Computed values

2H-molybdenum diselenide, substitutional Rh impurity at the Mo site / DD-RSH-CAM (remark: less sure for a partly filled d or f shell) / E(+/0) - E$_{VBM}$ 0.36 eV / E$_{CBM}$ - E(+/0) 1.03 eV / E(0/−) - E$_{VBM}$ 0.91 eV / E$_{CBM}$ - E(0/−) 0.48 eV
hexagonal molybdenum phosphide (#187), diffusion of interstitial B / PBEsol on rescaled r2SCAN geometries (remark: not checked against measurements) / migration energy for three-dimensional diffusion excluding zero-point energy 1.92 eV / E$_{m}$ for 3D diffusion (incl. r2SCAN ZPE) 1.94 eV
bare NiSi(010), in the setting Pnma, whose b is the shortest axis, C atom (bonded to H, O and 2 C; one of 4 alike) of intact adsorbed Ti(OiPr)4, coverage 0.44 per nm² / PBEsol ΔSCF on r2SCAN+rVV10 geometries (remark: its lab check passed, but had no case like this; the thin slab distorts; the surface is metastable, as it has a lower form; partly dissociated, with a bond stretched by over 18%) / C 1s core-level binding energy relative to E$_{F}$ (calibrated against one experimental peak) 286.65 eV
amorphous In-Ga oxide (In:Ga = 1:5), O atom (neighbours Ga at 1.87 Å (which has 4 O), Ga at 1.89 Å (5 O), Ga at 1.99 Å (5 O)), defect-free, quenched sample 5 / r2SCAN ΔSCF (remark: not checked against measurements; a learned potential made the glass) / ΔBE(O 1s) relative to the O mean in the defect-free film -0.11 eV
oxygen ingress at the (100) face of tungsten, 1.2 O atoms/nm², from its most stable site on the surface to that up to 2.15 Å deep / rev-vdW-DF2 (remark: this method missed its lab check) / overall electronic energy barrier (w/o ZPVE) 4.66 eV / barrier zero-point correction ΔZPE 0.01 eV / attempt frequency at 300 °C 3.3e+12 s⁻¹
hydroxylated anatase TiO2(001), with 4.7 terminal OH per nm², Ti atom (bonded to 4 Cl, and to O of the surface) of intact adsorbed TiCl4, coverage 0.78 per nm² / r2SCAN on r2SCAN+rVV10 geometries (remark: the real surface's full reconstruction is left out; a bond of the surface opens) / ground-state q$_{Bader}$(Ti) 2.09 e
a-InGaO (In:Ga = 1:2), O atom (of a hydroxyl; neighbours Ga at 1.98 Å (which has 5 O), In at 2.16 Å (6 O), In at 2.51 Å (7 O); H at 1.002 Å; 1.0 Å from the defect) at interstitial H (charge +1; as a hydroxyl; nearest metals Ga at 2.3 Å, Ga at 2.4 Å, In at 2.5 Å, Ga at 3.0 Å and In at 3.0 Å) / r2SCAN ΔSCF (remark: a learned potential made the glass; without the cell's charged background, about 0.2 eV higher per unit of positive charge) / ΔBE(O 1s) relative to the O mean in the defect-free film 0.88 eV
a-HfO$_{2}$ surface at a coverage of 6.7 OH/nm², band of the Hf-O stretch of OH bonded to Hf and Mo (mixed with the skeletal bend at Mo bonded to Cl and four O; Hf-O stretch of O bonded to Hf and Mo; one mode per cell) at the reacting site after the step O-H* + MoO2Cl2 → O-MoO2Cl* + HCl, 1.2 nm² cell / r2SCAN+rVV10 (remark: one small patch, and a learned potential made the glass; the product may have lower forms; less sure, as it couples to atoms that were held) / weight of the assigned motion in the band 50 %
tetragonal titanium aluminide (#123), He interstitial, most stable site, He next to 1 Ti and 4 Al, He taken from He gas / r²SCAN (remark: not checked against measurements; run without spin, though r2SCAN would give the crystal moments) / E$_{sol}$ (no ZPE) 3.55 eV / ZPE-corrected solution energy 3.66 eV
third transition state for cleavage of the Zr–O bond in the ZrO$_{2}$ cluster model Zr(OH)$_{3}$-OZr(OH)$_{3}$ by HF$_{2}$⁻ in aqueous solution, 6 further explicit waters, etchant at 1 mol/L, a path on which the metal first binds the new group; at this point: Zr-O forms and Zr-O breaks / ωB97M-V/SMD//B3LYP-D4 / Zr(central)–O(leaving) Wiberg index 0.08 / intrinsic atomic orbital partial charge on the central zirconium atom 1.81 e / charge of the departing O atom in the intrinsic atomic orbital basis -0.86 e / Wiberg index for the partially formed Zr-O bond 0.32
low-density amorphous InGaZnO$_{4}$ (5.24 g/cm³) with one O atom replaced by F, mean over 3 sites with 1 In + 2 Zn around the defect's anion / HSE (remark: a learned potential made the glass; not checked against measurements; a lower hop is often missed; one hop doesn't show how mobile it is) / lowest single-jump migration energy of F (charge +1) 1.25 eV
amorphous Si$_{2}$N$_{2}$O with one added Zn atom, Fermi level at mid-gap / DD-PBE0 on r2SCAN geometries (remark: not checked against measurements; a learned potential made the glass; no lower charge was tried; the guest binds to a flaw of the glass in some cells) / stable charge state q 0.00 e
β-phase Si$_{3}$N$_{4}$ (0001) surface with areal densities of 6.0 OH/nm² and 6.0 NH/nm², band of the bend of NH bonded to two Si (mixed with the antisymmetric Si-N stretch of NH bonded to two Si; one mode per cell) at the reacting site after the step O-H* + Hf(NMe2)4 → O-Hf(NMe2)3* + HNMe2, 1.5 nm² cell / rev-vdW-DF2 (remark: not checked against measurements; the product may have lower forms) / IR band intensity per simulation cell (electric field along the surface normal) 1.8 km/mol
amorphous In-Ga-Zn oxide (In:Ga:Zn = 3:1:2), O atom (neighbours Ga at 1.88 Å (which has 4 O), Zn at 1.94 Å (4 O), In at 2.13 Å (5 O), In at 2.39 Å (6 O)), defect-free, quenched sample 5, 1 eV broadening, energy scale calibrated to ZnO's measured peak / r2SCAN with a full core hole (remark: not checked against measurements; a learned potential made the glass) / cross section at the 1st of 2 maxima in the O K-edge NEXAFS spectrum 1.16 Mb / X-ray absorption cross-section σ at the 2nd of 2 O K-edge peaks 0.84 Mb
elementary step HCO* + * → CO* + H* on Ir(100) / optB88-vdW//rev-vdW-DF2 (remark: the same calculation in rev-vdW-DF2 missed its lab check; the saddle is mainly another motion than the bond's breaking) / activation energy (E$_{a}$) relative to the adsorbed reactant state 0.65 eV
an N vacancy with added Cl near the interface of Al2O3 on Al0.25Ga0.75N(0001), 1.5 Å into the Al0.25Ga0.75N from interface 1, the Ga face, (0001), of Al0.25Ga0.75N against Al2O3 / HSE (remark: one site in one model) / total spin magnetisation in charge state +2 0.00 μB / nearest-neighbor distance of the Cl atom, to Al, charge state +2 2.332 Å / net atomic charge on the Cl atom from IAO population analysis, charge state +2 0.03 e
amorphous SiO$_{2}$ with a surface OH concentration of 4.1 × 10¹⁴ cm⁻², etch step (*O)2SiF2 + H(g) → (*O)SiHF2 + *O• (H• breaking the Si-O back bond, from the Si side; once the site has reacted with 1 HF), at a site with one Si that starts bonded to F at 1.57, F at 1.58, O at 1.60 and O at 1.61 Å, whose 1.61 Å bond breaks, 1.45 nm² cell / RPBE//r2SCAN+rVV10 (remark: not checked against measurements; its electronic state is in doubt; one patch of a glass that a learned potential made; one site of one small amorphous model; other bonds change too; the surface is metastable, as it has a lower form) / E(product) − E(separated reactants) 1.55 eV
the aqueous cleavage of the Ga-N bond of Ga(NH2)2(NH3)-NHGa(NH2)2(NH3) (a cluster model of GaN) by H3PO4, 3 further explicit waters, etchant at 1 mol/L, a path on which the metal first binds the new group / LC-ωPBE-D3(BJ)/SMD//B3LYP-D4 (remark: this method missed its lab check; the metal has fewer neighbors than in many solids, so may react far more easily than its film; the metal may hold too few waters; ωB97M-V's barriers on metals are below measured ones; forms with a further bridge, which can be much lower, were left out) / Gibbs free energy barrier at 25 °C (largest rise from the reactants or any preceding minimum) 41.6 kJ mol⁻¹ / common logarithm of the transition-state theory (TST) rate per bond per second in 1 molar etchant at 25 °C 5.5
clean Si(100)-p(2×2) asymmetric-dimer surface after addition of 10.2 Cl/nm², one impact of a neutral 15 eV Ar atom, incident along the normal, on a line that passes 1.55 Å from Cl 0.7 Å below the top and 1.81 Å from Cl 1.9 Å below the top, slab at 0 K, depths below the host's highest atom, negative above it / r2SCAN molecular dynamics (remark: one trajectory, not a mean) / depth of the impinging particle after 43.7 fs of simulation time 0.45 Å / depth of the impinging particle after 55.7 fs of simulation time 0.93 Å / depth of the impinging particle after 138.7 fs of simulation time 2.82 Å / depth of the impinging particle after 297.7 fs of simulation time 2.03 Å / depth of the impinging particle after 423.7 fs of simulation time 0.43 Å / depth of the impinging particle after 555.7 fs of simulation time -1.90 Å
a-GaZnO (Ga:Zn = 1:5), O atom (bonded to 2 Ga and 2 Zn; 3.90 Å from the defect) at interstitial H (charge +1; as a hydroxyl; nearest metals Zn at 2.5 Å, Ga at 2.5 Å, Zn at 2.5 Å, Zn at 2.6 Å and Zn at 2.7 Å) / r²SCAN (remark: not checked against measurements; a learned potential made the glass; without the cell's charged background, about 0.2 eV higher per unit of positive charge; with the core hole its sign may differ) / initial-state chemical shift of the O 1s binding energy from its mean in the defect-free film 0.94 eV / initial-state ΔBE(O 1s) vs. the same atom without the defect 0.03 eV
4H-silicon carbide (#186), substitutional Mg impurity at the Si site paired with a substitutional vanadium impurity at the Si site, 4H polytype, charge -2, C1 symmetry, local vibrational mode: the 4th highest of 4, mostly of atoms other than the defect's Mg, in a phonon gap / r²SCAN / squared amplitude of the normalized mass-weighted eigenvector on a C atom 2.10 Å from the defect Mg 0.58 / mode kinetic energy fraction on the larger contributor of 2 nearby Si atoms 0.07 / modal KE fraction (nearby Si, lower value of 2) 0.07 / fraction of the mode's kinetic energy localized on the defect's Mg atom 0.05 / fraction of the mode's kinetic energy on a nearby V atom 0.04
solid W(C11H19N2)2(NtBu)Cl2 (C11H19N2 has SMILES CC(C)(C)c1cc(C(C)(C)C)[n-]n1), molecular crystal, space group P21/c, 4 formula units per primitive cell, hypothetical packing copied from the Mo analogue, an ordered model of a disordered crystal / r2SCAN+rVV10//rev-vdW-DF2 (remark: the same calculation in rev-vdW-DF2 missed its lab check on differences between like compounds) / ΔE$_{sub}$ (static, no vibrations) 171.7 kJ mol⁻¹ / enthalpy of sublimation at 298 K, estimated as the static sublimation energy minus 2RT 166.7 kJ mol⁻¹
hydrogen interstitial (H_i) in amorphous In-Zn oxide with In:Zn = 2:1, 168-atom sample no. 1 / DD-PBE0 + transition-state theory with r2SCAN prefactors (remark: a learned potential made the glass; the activation energy is too high, to judge by measurements) / log10 of the defect diffusion coefficient in cm²/s for charge state +1 at 100 °C -17.4
third TS of the aqueous Si(OH)$_{3}$-OSi(OH)$_{3}$ + HF reaction (Si-O bond-breaking pathway, cluster model of SiO$_{2}$), 1 further explicit water, etchant at 1 mol/L, associative path; at this point: 2 H transfers / B3LYP-D4/C-PCM / d(Si–O) for the bond to the leaving group 1.765 Å / imaginary frequency magnitude 139 cm⁻¹
SiHI$_{2}$ on the Si-terminated (10$\bar{1}$2) surface of NbSi$_{2}$ precovered with 5.2 I/nm², 1.53 nm² cell / rev-vdW-DF2 (remark: the surface itself rearranges) / Bader charge on the adsorbate (net) -0.17 e / adsorbate-induced work function change 0.16 eV / highest harmonic wavenumber of the adsorbate 2139 cm⁻¹
aluminum nitride, substitutional Hf impurity at the Al site paired with a substitutional Mg impurity at the Al site, charge -1, spin 1/2, about Cs symmetry, nucleus: N with 4 Al at 1.87 to 1.90 Å, 3.55 Å from the atom with the most spin / HSE / principal component of A(¹⁴N) with the smallest absolute value 24.0 MHz / ¹⁴N A-tensor eigenvalue of intermediate magnitude 24.1 MHz / principal ¹⁴N hyperfine coupling constant of largest magnitude 28.7 MHz / core polarisation term of the ¹⁴N isotropic HFCC -0.96 MHz
α-GeSe (Pnma), Sn on Se's site / r2SCAN+rVV10 / no. of unpaired electrons for defect charge +4 0.0 / no. of unpaired electrons for defect charge +2 0.0
gallium nitride, B interstitial, charge +1, no free-carrier scattering, 1e20 defects/cm³ / r2SCAN + T-matrix and Boltzmann transport (remark: this method missed its lab check on dopants that give free carriers; the defect's scattering is probably a little low) / κ$_{L}$ (⊥ c, 300 K) 124 W/m·K / lattice thermal conductivity along the c axis at 300 K 119 W/m·K
hexagonal ruthenium (#194), interstitial hydrogen atom paired with a substitutional sulfur atom on the ruthenium site, 96-site supercell, 4.29 Å apart, sharing 1 host neighbour, H beside 6 Ru / RPBE on rescaled r2SCAN geometries (remark: not checked against measurements) / E$_{b}$ (positive if bound) -0.001 eV
amorphous In-Ga-Zn-O (In:Ga:Zn = 3:2:1), O atom (bonded to 1 In and 2 Ga; 3.92 Å from the defect) at an O vacancy holding two H (charge +2; as one H on metal and a hydroxyl; the missing O was bonded to 1 In, 1 Ga and 1 Zn; nearest metals Zn at 1.9 Å, Ga at 1.9 Å, In at 2.3 Å, Ga at 3.3 Å and In at 3.7 Å) / LAK on r2SCAN geometries (remark: such values missed their lab check; a learned potential made the glass) / C_Q (e²qQ/h) of ¹⁷O 4.51 MHz
crystalline Ni$_{2}$(C$_{8}$H$_{20}$O$_{4}$Sb)$_{4}$, molecular crystal, space group P-1, 1 formula unit per primitive cell / rev-vdW-DF2 / D$_{calc}$ 1.829 g/cm3
O vacancy with added H near the interface of HfO$_{2}$/SiO$_{2}$ on Si(001) (model 2), 1.0 Å into the amorphous SiO2 from interface 1, the upper (001) face of Si against SiO2 / HISS (remark: one site in one model; the same calculation in HSE06 missed its lab check) / thermodynamic charge-state transition energy (+1/0) from the top of the silicon valence band 0.53 eV